DFT-HSE06 gives tetragonal Th<sub>3</sub>IrO<sub>4</sub>H<sub>5</sub> (P4/mbm, #127) a calculated min. direct gap of 0.90 eV.

r2SCAN+rVV10 gives rhombohedral Sr<sub>3</sub>As<sub>4</sub>O<sub>12</sub>I<sub>2</sub> (R-3, #148) a D<sub>calc</sub> of 4.64 g/cm^3 and a cohesive energy E<sub>c</sub> of 4.61 eV/atom.